Task: estimate the Stillinger-Weber (force field) result for Hg5SeTe4 (Cm) (remark: without LO-TO splitting).
Answer: highest Γ-point phonon frequency 202 cm⁻¹